DFT results

O-vacancy complex with 2 N in place of 2 neighboring O, near the interface between amorphous HfO2 and the amorphous In2O3 beneath it, in the amorphous HfO2, 0.0 Å away from interface 1 | HSE06 hybrid DFT (remark: one site in one model; involves a charge at which two N have bonded as N2 or its anion; the defect moves or rebonds away from this site; includes a wider rearrangement of the stack; an unsure charge correction; its depth differs with its charge; this method missed its lab check) | +6/+5 trap level above the valence band edge of amorphous In2O3 1.61 eV